{"compound": "HfTi5C3N3", "space_group": "P4mm", "system": "neutral point defect v_C (site 3 of 3), 48-atom supercell", "method": "HISS", "electronic density of states near the Fermi level (within about 0.4 eV) [states/eV per atom]": 0.253}
{"compound": "TiWCu", "space_group": "P4/nmm", "method": "GGA-PBEsol", "electronic density of states near the Fermi level (within about 0.4 eV) [states/eV per atom]": 0.549, "modulus of rigidity (Hill average) [GPa]": 93.54, "Young's modulus (Voigt–Reuss–Hill average) [GPa]": 242.5, "elastic stiffness coefficient c11 [GPa]": 322.2, "elastic stiffness coefficient c12 [GPa]": 154.3, "elastic stiffness coefficient c13 [GPa]": 128.5}
{"compound": "Sc2GeS", "space_group": "R-3m", "system": "point defect N_S, 1 in every 7 substituted", "method": "r²SCAN", "electronic density of states near the Fermi level (within about 0.4 eV) [states/eV per atom]": 0.340}
{"compound": "NbPt12Zn3", "space_group": "P4/mmm", "system": "point defect Ga_Pt (site 2 of 5), 1 in every 24 substituted", "method": "AM05", "electronic density of states near the Fermi level (within about 0.4 eV) [states/eV per atom]": 0.613}
{"compound": "ZrCoSi", "space_group": "P21/m", "method": "SG4", "electronic density of states near the Fermi level (within about 0.4 eV) [states/eV per atom]": 0.709}
{"compound": "W2Mo5", "space_group": "I4/mmm", "system": "neutral Mo vacancy (next to 4 Mo and 4 W), 35-atom cell", "method": "r2SCAN+D3(BJ)", "electronic density of states near the Fermi level (within about 0.4 eV) [states/eV per atom]": 0.547}
{"compound": "Ga2Al3N3P2", "space_group": "R3m", "system": "Si substituting for P (next to 1 Al and 3 Ga), 1 in 8", "method": "r²SCAN", "electronic density of states near the Fermi level (within about 0.4 eV) [states/eV per atom]": 0.090}
{"compound": "NbCuIn2", "space_group": "P4/mmm", "system": "Ti substituting for Nb, 1 in 8", "method": "r2SCAN+SOC", "electronic density of states near the Fermi level (within about 0.4 eV) [states/eV per atom]": 0.282}